{"compound": "cubic double perovskite Ba2ZnWO6", "system": "temperature: 300", "method": "r²SCAN", "phonon thermal conductivity κ_ph in the direction where it is highest, from the Boltzmann equation with r2SCAN at 300 K [W/(m·K)]": 4.70, "isotopically pure average lattice thermal conductivity at 300 K (r2SCAN, BTE) [W/(m·K)]": 4.73, "r2SCAN BTE 4ph share of heat-carrying phonon scattering at T = 300 K [%]": 11.1, "phonon mean-free-path at a normalised accumulated thermal conductivity of 0.5 at 300 K (Peierls–Boltzmann equation, r²SCAN) [nm]": 11.2, "lattice thermal conductivity along the a axis at 300 K from the Boltzmann transport equation with r2SCAN [W/(m·K)]": 4.70, "b-axis κ_l at T = 300 K obtained by solving the BTE with the r²SCAN functional [W/(m·K)]": 4.70}
{"compound": "Sr2Ga2S5", "space_group": "Pbca", "method": "r²SCAN", "lattice thermal conductivity along the a axis at 300 K from the Boltzmann transport equation with r2SCAN [W/(m·K)]": 1.68, "b-axis κ_l at T = 300 K obtained by solving the BTE with the r²SCAN functional [W/(m·K)]": 1.28, "κ_L along c at 300 K (r2SCAN-BTE) [W/(m·K)]": 1.65, "phonon mean-free-path at a normalised accumulated thermal conductivity of 0.5 at 300 K (Peierls–Boltzmann equation, r²SCAN) [nm]": 35.6, "isotopically pure average lattice thermal conductivity at 300 K (r2SCAN, BTE) [W/(m·K)]": 1.56, "r2SCAN BTE 4ph share of heat-carrying phonon scattering at T = 300 K [%]": 6.0}
{"compound": "In4PbBi3", "space_group": "I4/mcm", "method": "Meep, on r2SCAN+rVV10", "wire-grid polarizer extinction ratio at 193 nm [dB]": 2.9, "193 nm transmittance as a wire-grid polarizer [%]": 28}
{"compound": "cubic BaF2", "space_group": "Fm-3m", "method": "DD-RSH-CAM with spin-orbit coupling", "calculated DD-RSH-CAM minimum direct gap minus fundamental gap [eV]": 0.10}